LaHfTaIr2 (I-4m2) by r²SCAN => nearest-neighbour bond length d(Hf–Ir) 2.62 Å, nearest-neighbour bond length d(Ta–Ir) 2.62 Å, nearest-neighbour bond length d(La–Ir) 3.45 Å
Ti2FeRu2Rh3B2 (Pbam) by r²SCAN => free-carrier plasma frequency 2.23 eV, rms electron group velocity at EF 2.88 ×10⁵ m/s, ρλ 31.0 ×10⁻¹⁶ Ω m², smallest intraband plasma frequency 1.44 eV, largest principal value of ωp 3.22 eV, ρλ along the most favorable axis 16.1 ×10⁻¹⁶ Ω m²
C12H10O16Tb2 (P-1) by r2SCAN+rVV10 => Pugh's ratio B/G 2.09, P-wave velocity VP 5.09 km/s, transverse sound velocity 2.75 km/s, Debye-averaged speed of sound 3.07 km/s, θ_Debye 426 K, minimum lattice thermal conductivity 1.3 W/(m K)
Sc4Pt3Ge (R-3m) by r²SCAN => unscreened free-electron (Drude) plasma energy 4.95 eV, lowest principal unscreened plasma frequency 4.30 eV, energy of the lowest plasmon mode 12.99 eV, plasmonic figure of merit −ε′/ε″ at 633 nm 0.24, αs (opaque sample) 42 %, luminous transmittance T_lum for a 10 nm thin film 43 %
Sc4FeGa12 (Im-3m) by r²SCAN => average volume of scandium atoms by Bader partitioning 11.6 Å³, average volume of iron atoms by Bader partitioning 14.0 Å³, average volume of gallium atoms by Bader partitioning 18.6 Å³
Tl3PmDy2Se6 (C2/m) by r2SCAN+rVV10 => electron effective mass 0.74 m_e
Ru2AlP (Cmcm) by r²SCAN => unscreened free-electron (Drude) plasma energy 3.72 eV, lowest principal unscreened plasma frequency 3.44 eV, energy of the lowest plasmon mode 22.83 eV, αs (opaque sample) 51 %, luminous transmittance T_lum for a 10 nm thin film 30 %, hyperbolic bandwidth 0.00 eV
CsHgRhCl6 (P312) by r2SCAN+rVV10 shifted to the HSE06 gap => direct optical absorption onset E_onset at 1 μm⁻¹ 3.67 eV, theoretical E_onset − Eg 0.04 eV, direct optical absorption onset E_onset at 10 μm⁻¹ 4.55 eV, optical absorption coefficient for vertical transitions at a wavelength of 589 nm 0.00 per μm, ideal solar cell efficiency for a 0.5 μm thick absorber with direct absorption only 0.7 %